First-principles data

Ag4HfSe2S2 (P-421m); DFT (PBEsol) (remark: doubtful); hole effective mass (harmonic mean over directions) 1.634 mₑ